the K + Co system (two neutral atoms in free space) (lowest electronic state obtained, classical binary collision, repulsive part of the potential only, energy in the centre-of-mass frame) was studied in scalar-relativistic ωB97M-V (remark: not checked against measurements), where its momentum-transfer cross section at 100 eV equals 3.00 Å², its momentum-transfer cross section at 300 eV equals 1.80 Å², its momentum-transfer cross section at 1000 eV equals 0.974 Å² and its momentum-transfer cross section at 3000 eV equals 0.470 Å².
Within r²SCAN+rVV10//rev-vdW-DF2, atomic O adsorbed on Si-terminated tetragonal MoSi2(112) precovered with 7.3 O per nm² (supercell area of 1.24 nm²) (remark: the same calculation in rev-vdW-DF2 missed its lab check on clean surfaces; the surface itself rearranges; the layer rearranges into a lower form than its reference; the layer has a lower arrangement that the search missed; may include a further rebuilding of the surface) is found to have a formation energy (reference species: H2O(g), H2(g)) of -2.46 eV and a change in E_ads with respect to the pristine surface (positive = less strongly bound) of -1.56 eV.